Computed values

formula, space group, method, plasma frequency ωp [eV], root mean square (RMS) electron velocity on the Fermi surface [×10⁵ m/s], ρ0λ product [×10⁻¹⁶ Ω m²], lowest Drude plasma frequency [eV], highest plasma frequency ωp in any direction [eV], ρ0λ along the best axis [×10⁻¹⁶ Ω m²]
Sn2Pd6Sc, C2/m, DFT (r2SCAN), 4.43, 6.12, 15.9, 3.64, 5.11, 12.3
Au5Ba2Si2, P4/mmm, DFT (r2SCAN), 3.85, 6.99, 25.2, 2.57, 4.35, 20.7